DFT results

formula & space group & system & functional & remark & isotropic hyperfine interaction with the ²⁹Si nucleus [MHz] & axial component b of the ²⁹Si hyperfine tensor (A∥ = a + 2b) [MHz] \\
\hline
c-silicon & - & hydrogen interstitial neighboring substitutional germanium, charge 0, spin 1/2, about C3v symmetry, nucleus: Si with 4 Si at 2.34 to 2.36 Å, 8.15 Å from the atom with the most spin, mean of 3 alike & HSE06 & this charge is never the stable one; probably depends on the cell's size; the isotropic part lacks core polarization & -23.8 & -0.72 \\
4H-silicon carbide & - & silicon vacancy neighboring a phosphorus substitutional on silicon, 4H polytype, charge -2, spin 1/2, on the hexagonal site of Si and the quasi-cubic site of Si, about C1 symmetry, nucleus: Si with 4 C at 1.83 to 1.90 Å, 1.83 Å from the atom with the most spin & DD-PBE0 on HSE06 geometries & the isotropic part lacks core polarization & 28.9 & 0.72 \\
beta-Si3N4 & P63/m & O on N's site next to a vacancy of N, charge +1, spin 1/2, on the N site with 3 Si at a mean 1.73 Å and the N site with 3 Si at a mean 1.74 Å, about Cs symmetry, nucleus: Si with 3 N at 1.71 Å, 2.51 Å from the atom with the most spin & HSE06 & this charge is never the stable one; the isotropic part lacks core polarization & -268 & -27.3 \\
Si2N2O & Cmc21 & O on N's site next to interstitial H, charge +1, spin 1/2, about C1 symmetry, nucleus: Si with 1 O at 1.62 Å and 3 N at 1.72 to 1.73 Å, 2.85 Å from the atom with the most spin & HSE06 & this charge is never the stable one; the isotropic part lacks core polarization & -1.18 & -0.54 \\
alpha-quartz silica & P3$_{2}$21 & copper substitutional on silicon, charge 0, spin 3/2, about C2 symmetry, nucleus: Si with 4 O at 1.61 to 1.63 Å, 3.11 Å from the atom with the most spin, mean of 2 alike, the higher in isotropic coupling's size of 2 such & HSE06 & the isotropic part lacks core polarization & 3.32 & -0.93 \\